Computed values

At the harmonic transition-state theory on optB88-vdW//rev-vdW-DF2 level, the dissociation step AlH2(N(CH3)2)(ad) → AlH2(ad) + N(CH3)2(ad) on the Al-terminated Al3Ti(110) slab (remark: the same calculation in rev-vdW-DF2 missed its lab check on barriers) shows a log10 k_f(200 °C) in s⁻¹ of 4.2, a log10 k_f(300 °C) in s⁻¹ of 5.8, a log10 k_f(400 °C) in s⁻¹ of 6.9, a log10 of the reverse rate coefficient in s⁻¹ per surface site at 300 °C, for unit coverages of the reacting species of 8.1 and a log10 of the reaction probability per incident gas molecule at 300 °C of 0.0.